Computed values

transition-state theory on optB88-vdW//r2SCAN+rVV10 (no better than guessing on published processes) gives the initial uptake of Hf(NO3)4 with no inhibitor on bare cubic TaN(100), distorted versus amorphous SiO2 with 4.1 OH per nm² (at 10 Pa precursor) (remark: r2SCAN+rVV10 missed its lab check on sticking probabilities; first steps on ideal surfaces, not a film's selectivity; one patch of a glass that a learned potential made; the limits are for a further step that takes 1 s or no time; the slab has a lower form; this approach missed its lab check on selectivity; uptake on TaN(100) may be too high) a lower limit of log10 of the uptake rate on TaN(100) over that on SiO2 (150 °C) of 0.0 and a upper limit of log10 of the uptake rate on TaN(100) over that on SiO2 (150 °C) of 1.5.